formula; space group; case; method; remark; lg D of the defect itself, ⊥ c, 300 °C, D in cm² s⁻¹
tetragonal NbAl3; No. 139; Al_Nb-V_Nb pair, Al3Ti-type structure; r²SCAN + transition-state theory with r²SCAN vibrations; this method missed its lab check on diffusion in compounds; -42.9